DFT results

## beta-Ga₂O₃ (space group C2/m), Te_O, charge +1, spin 1/2, on the O site with 3 Ga at a mean 1.91 Å, about Cs symmetry, nucleus: Ga with 4 O at 1.82 to 1.89 Å, 3.12 Å from the atom with the most spin, mean of 2 alike
DD-PBE0 on HSE06 geometries results
remark: this charge is never the stable one; the isotropic part lacks core polarization
isotropic ⁶⁹Ga hyperfine coupling a: -28.7 MHz
axial ⁶⁹Ga hyperfine coupling b (A∥ = a + 2b): 0.96 MHz

## hafnium zirconium oxide HfZrO₄ (space group Pc), N_O–C_O center, polar orthorhombic phase, Hf and Zr in alternate (001) planes, charge 0, spin 1/2, on the O site with 2 Hf and 2 Zr at a mean 2.19 Å and the O site with 2 Hf and 2 Zr at a mean 2.19 Å, about C1 symmetry, nucleus: Hf with 6 O at 2.02 to 2.22 Å and 1 N at 2.41 Å, 3.63 Å from the atom with the most spin
HSE06 hybrid DFT results
net spin on the atom (in its Voronoi cell): 0.024 electrons
net s spin on the atom (in its PAW sphere): 0.001 electrons
net p spin on the atom (in its PAW sphere): 0.001 electrons
net d spin on the atom (in its PAW sphere): 0.017 electrons

## gaseous Ru(acac)2Cl, acac: acetylacetonate
ωB97M-V//ωB97X-D3(BJ) results
ground-state spin multiplicity: 2

## zinc-blende GaAs, Si_Ga–Be_Ga center, ground-state configuration in each charge state
HSE06 hybrid DFT results
lowest principal value of the elastic dipole (positive if it expands the crystal) (charge 0): -7.6 eV
middle principal value of the elastic dipole (positive if it expands the crystal) (charge 0): -7.6 eV
highest principal value of the elastic dipole (positive if it expands the crystal) (charge 0): -7.5 eV

## aqueous cleavage of the Hf-O bond of Hf(OH)3-OZr(OH)3 (a cluster model of doped or mixed HfO2) by acid hydrolysis with H3O⁺, 1 M etchant, +3 explicit H2O, hydrolytic cleavage
r2SCAN-D4/SMD//B3LYP-D4 results
remark: this method missed its lab check; a lower path may exist; the metal has fewer neighbors than in many solids, so may react far more easily than its film; the metal may hold too few waters; ωB97M-V's barriers on metals are below measured ones; forms with a further bridge, which can be much lower, were left out
Gibbs energy barrier at 25 °C (largest rise from the reactants or any minimum reached first): 58.2 kJ/mol
log10 of the Eyring rate per bond in s⁻¹ (25 °C, 1 mol/L of etchant): 2.6

## gas-phase dissociative ionization e⁻ + PMe2(NiPr2) → PMe(NiPr2)⁺ + CH3 + 2 e⁻
ωB97M-V//ωB97X-D3(BJ) results
remark: not checked against measurements
thermochemical threshold energy at 0 K: 8.89 eV

## freestanding ZrO₂ membrane with (-111) faces and 3 cation layers, derived from the monoclinic P21/c polymorph, H₂O adsorbed on both faces, 4 per 44 Å² on each
r2SCAN+rVV10 results
remark: not checked against measurements
magnitude of the shear surface stress along the cell's 6.76 Å edge: 0.04 N/m

## Ir(EtCp)(chd) adsorbed on Ir(211) precovered with 7.7 O per nm², 1.82 nm² cell, chd: 1,3-cyclohexadiene
rev-vdW-DF2 results
remark: an adsorbate's ring lies on the surface, and has nearly left its metal
shortest bond from adsorbate Ir to surface Ir: 2.69 Å
shortest bond from adsorbate H to surface Ir: 1.86 Å
C-H bond length within the adsorbate: 1.20 Å

## Al(CH₃)₂Cl(ads) on (Al,Rh)-terminated RhAl(110) (Rh precoverage = 15.8 atoms/nm²), in-plane cell area 1.01 nm²
rev-vdW-DF2 results
remark: an adsorbed state may be short-lived; it may split as it lands
net Bader charge on the adsorbate: 0.56 e
work function change on adsorption: -0.42 eV
highest harmonic wavenumber of the adsorbate: 3018 cm-1

## single Bi adatom at an A step (with a square microfacet) of Cu(111)
RPBE results
energy at the step's foot relative to the terrace: -0.693 eV

## W adatom at a close-packed Rh(100) step
transition-state theory on PBEsol results
remark: the same calculation in r2SCAN+rVV10 missed its lab check on barriers; the adatom is metastable, as it's lower once it enters or rearranges the surface
rate per path of descending the step by a hop (25 °C): 2.1e-26 s⁻¹
rate per path of descending the step by a hop (100 °C): 9.4e-19 s⁻¹
rate per path of descending the step by a hop (250 °C): 4.9e-10 s⁻¹
rate per path of descending the step by a hop (400 °C): 3.4e-05 s⁻¹

## InGaZnO4 (space group P2/m), Al on Ga's site next to interstitial O, with its cations ordered, net spin 1 μB at charge -1 and 0 μB at charge -2, in a metastable form at charge -2
r2SCAN meta-GGA results
remark: one charge is never the lowest (negative U); the pair isn't bound at some charges
mass-weighted displacement ΔQ between the charge states (-1/-2): 5.84 amu^½ Å
largest displacement of an atom between the charge states (-1/-2): 0.66 Å

## decomposition of adsorbed Al(CH₃)₃ to adsorbed Al(CH₃)₂ and CH₃ over the ruthenium (10-15) surface with 7.4 preadsorbed CH₃ per square nanometer, in-plane cell area 1.35 nm²
harmonic transition-state theory on optB88-vdW//rev-vdW-DF2 results
remark: the same calculation in rev-vdW-DF2 missed its lab check on clean surfaces' barriers; a bond is so stretched that an adsorbate may be little more than its pieces; the layer rearranges into a higher form than its reference, and a lower one may exist; an adsorbed state may be short-lived; may be too fast, as any rise to the separated fragments isn't counted
log10 of the forward rate constant in s⁻¹ (200 °C): 11.4
log10 of the forward rate constant in s⁻¹ (300 °C): 11.6
log10 of the forward rate constant in s⁻¹ (400 °C): 11.8

## amorphous Al₂O₃/amorphous InGaZnO₄ heterostructure, Ga atom (bonded to 3 O at 1.87 to 1.96 Å and 1 Zn at 2.45 Å; 1.5 Å from the defect's centre; 0.5 Å into the amorphous InGaZnO4 from the interface) at an O vacancy (charge 0; 0.2 Å into the amorphous InGaZnO4 from the interface) in a stack
r2SCAN ΔSCF on HSE06 geometries results
remark: atoms' shifts narrowly missed their lab check; one small model of the interface
core-level Ga 2p binding-energy shift (relative to the same atom without the defect): -0.70 eV

## c-Si, Cuᵢ–Ge_Si center, charge 0, spin 1/2, about C2v symmetry, nucleus: Ge with 4 Si at 2.39 to 2.44 Å and 1 Cu at 2.79 Å, part of the defect, 2.79 Å from the atom with the most spin
PBEsol on HSE06 geometries results
remark: probably depends on the cell's size; the isotropic part lacks core polarization
isotropic ⁷³Ge hyperfine coupling a: -15.8 MHz
axial ⁷³Ge hyperfine coupling b (A∥ = a + 2b): -0.01 MHz

## cubic ruthenium silicide RuSi (space group Pm-3m), Cuᵢ migration
r2SCAN meta-GGA results
remark: not checked against measurements
migration barrier (in all three dimensions): 0.49 eV
solution energy at the highest saddle (against bulk Cu): 6.91 eV